First-principles data

Y4HfZr2O12 (P-1) was studied in r2SCAN+rVV10 (remark: doubtful: it includes the strain energy of another functional's geometry), where its mixing energy relative to Y4Zr3O12 and Y4Hf3O12 in the P-1 structure equals -3.792 meV/atom.